When an O atom (of a hydroxyl; neighbours Ga at 1.89 Å (which has 4 O), Ga at 1.89 Å (3 O); H at 0.973 Å; 0.97 Å from the defect) at an O vacancy holding two H (charge +2; as one H on metal and a hydroxyl; the missing O was bonded to 3 Ga; nearest metals Ga at 1.8 Å, Ga at 2.0 Å, Ga at 2.2 Å, Ga at 3.1 Å and Zn at 3.6 Å) in a-GaZnO (Ga:Zn = 5:1) is calculated with DFT-r2SCAN (remark: such values missed their lab check; a learned potential made the glass), the ¹⁷O quadrupolar coupling constant C_Q is 8.14 MHz and the quadrupolar asymmetry parameter ηQ is 0.53.